r²SCAN predicts that the O atom (of those within 4 Å) whose 1s level changes most at an O vacancy (charge +2) in InGaZnO4 in a low-density amorphous state at 5.53 g/cm³ (remark: such values missed their lab check; a learned potential made the glass; some sites include a lasting rearrangement of the glass) has a size of the quadrupole coupling C_Q of ¹⁷O (mean over the 4 sites where it's bonded to 1 In, 1 Ga and 1 Zn) of 4.75 MHz and a size of the quadrupole coupling C_Q of ¹⁷O (mean over the 4 sites where it's bonded to 1 In, 1 Ga and 2 Zn) of 3.20 MHz.